When MoO$_{2}$Cl$_{2}$ adsorbed at the hydroxylated (111) facet of bixbyite-structured In$_{2}$O$_{3}$ bearing 3.4 bridging OH groups per nm² (0.56 intact molecules per nm²) is calculated with r²SCAN+rVV10 (remark: a bond of the surface opens), the distortion energy of the surface on adsorption is 4.11 eV, the adsorbate deformation energy is 2.50 eV, the interaction energy of the deformed adsorbate and surface is -9.42 eV, the dispersion component of the adsorption energy from the nonlocal correlation functional is -0.51 eV, the change in zero-point energy upon adsorption is 0.03 eV and the ω$_{max}$ of the adsorbate (harmonic) is 1003 cm^-1.

When SiH$_{2}$Cl$_{2}$/NH-terminated TiN(111), NH filling the next N layer (1.08 intact molecules per nm²) is calculated with r²SCAN+rVV10 (remark: an idealized termination), the distortion energy of the surface on adsorption is 0.01 eV, the adsorbate deformation energy is 0.00 eV, the interaction energy of the deformed adsorbate and surface is -0.36 eV, the dispersion component of the adsorption energy from the nonlocal correlation functional is -0.26 eV, the change in zero-point energy upon adsorption is 0.01 eV and the ω$_{max}$ of the adsorbate (harmonic) is 2275 cm^-1.

We ran r²SCAN+rVV10 on Ge(100)-(2×1) with one H on each dimer atom and adsorbed B$_{2}$H$_{6}$ (0.78 intact molecules per nm²) and found that its distortion energy of the surface on adsorption is 0.00 eV, its adsorbate deformation energy is 0.00 eV, its interaction energy of the deformed adsorbate and surface is -0.20 eV and its dispersion component of the adsorption energy from the nonlocal correlation functional is -0.16 eV.

When SiMe3Cl adsorbed on amorphous HfO2 with 6.7 OH per nm² (0.84 intact molecules per nm²) is calculated with r²SCAN+rVV10 (remark: one small patch, and a learned potential made the glass), the distortion energy of the surface on adsorption is 0.07 eV, the adsorbate deformation energy is 0.03 eV, the interaction energy of the deformed adsorbate and surface is -0.96 eV and the dispersion component of the adsorption energy from the nonlocal correlation functional is -0.46 eV.

We ran r²SCAN+rVV10 on HexSH adsorbed on amorphous SiO2 with 2.1 OSiMe3 and 2.1 OH per nm² (coverage 0.69 per nm², intact) (remark: one small patch, and a learned potential made the glass; the surface is metastable, as it has a lower form) and found that its distortion energy of the surface on adsorption is 0.08 eV, its adsorbate deformation energy is 0.02 eV, its interaction energy of the deformed adsorbate and surface is -0.80 eV and its dispersion component of the adsorption energy from the nonlocal correlation functional is -0.57 eV.

When tricarbonyl(1,3-cyclohexadiene)ruthenium adsorbed on Si(100)-(2×1), with one OH and one H on each dimer, and every OH on the same side of the row (coverage 0.85 per nm², intact) is calculated with r²SCAN+rVV10, the distortion energy of the surface on adsorption is 0.10 eV, the adsorbate deformation energy is 0.01 eV, the interaction energy of the deformed adsorbate and surface is -0.74 eV and the dispersion component of the adsorption energy from the nonlocal correlation functional is -0.41 eV.

When SiMe3(NHSiMe3) adsorbed on bare θ-TaN(0001), ending in Ta (1.12 intact molecules per nm²) is calculated with r²SCAN+rVV10 (remark: the surface is metastable, as it has a lower form; at best metastable, as a reacted form is lower in r2SCAN+rVV10), the distortion energy of the surface on adsorption is 0.27 eV, the adsorbate deformation energy is 0.60 eV, the interaction energy of the deformed adsorbate and surface is -1.84 eV and the dispersion component of the adsorption energy from the nonlocal correlation functional is -0.92 eV.

When HCOOH adsorbed on β-Si3N4(0001) with 6.0 NH2 and 6.0 NH per nm² (coverage 0.67 per nm², intact) is calculated with r²SCAN+rVV10, the distortion energy of the surface on adsorption is 0.20 eV, the adsorbate deformation energy is 0.23 eV, the interaction energy of the deformed adsorbate and surface is -1.19 eV, the dispersion component of the adsorption energy from the nonlocal correlation functional is -0.14 eV, the change in zero-point energy upon adsorption is -0.01 eV and the ω$_{max}$ of the adsorbate (harmonic) is 2964 cm^-1.